Calculated properties

With ωB97X-D3(BJ), we obtain for the transition state of the gas-phase reaction HfCp2Cl2 + cyclo[NHSiH2NHSiH2] → Hf(cyclo[NSiH2NHSiH2])CpCl2 + CpH (singlet path; second reactant: a molecular model of a silazane ring of two Si; surface modeled: silicon nitride) a bond-breaking Hf···C distance of 2.67 Å, a MBO of the breaking Hf–C bond of 0.63, a bond-breaking H···N distance of 1.45 Å, a MBO of the breaking H–N bond of 0.25, a bond-forming Hf···N distance of 2.14 Å and a Mayer's bond order for the nascent hafnium-nitrogen bond of 0.75.
With ωB97X-D3(BJ), we obtain for the reactant complex of the gas-phase reaction HfCpCl3 + Si(OH)(OSiH3)3 → Hf(OSi(OSiH3)3)Cl3 + CpH (singlet; second reactant: a molecular model of a lone silanol; surface modeled: silica) a r_Hf–C (bond cleaved in the reaction) of 2.46 Å, a Mayer bond order of the Hf–C bond broken in the reaction of 1.93, a r_H–O (bond cleaved in the reaction) of 0.97 Å, a Mayer bond order of the H–O bond broken in the reaction of 0.86, a r_Hf–O (bond formed during the reaction) of 2.30 Å and a MBO(Hf–O) for the bond formed during the reaction of 0.37.
Calculations on the gas-phase reaction Hf(CH3)2Cp2 + SiF(OH)(OSiH3)2 → Hf(OSiF(OSiH3)2)(CH3)2Cp + CpH (second reactant: a molecular model of a silanol beside a fluoride; surface modeled: silica) with ωB97X-D3(BJ) yield a length of the reacting Hf–C bond in the first reactant of 2.50 Å, a Mayer bond order (MBO) of the reactive Hf–C bond in the first reactant of 1.67, a Hirshfeld charge of Hf in the first reactant of 0.53 e, a H–O bond length (reacting bond, second reactant) of 0.96 Å and a Mayer bond index for the H-O bond that reacts in the second reactant of 0.93.
With ωB97X-D3(BJ), we obtain for the transition state of the gas-phase reaction HfCpCl3 + SiH3NHSiH3 → Hf(N(SiH3)2)Cl3 + CpH (singlet path; second reactant: a molecular model of an imide bridge; surface modeled: silicon nitride) (remark: another of the model's groups binds in the highest saddle, which may lie too low) a bond-breaking Hf···C distance of 2.55 Å, a MBO of the breaking Hf–C bond of 0.68, a bond-breaking H···N distance of 1.40 Å, a MBO of the breaking H–N bond of 0.28, a bond-forming Hf···N distance of 2.15 Å and a Mayer's bond order for the nascent hafnium-nitrogen bond of 0.70.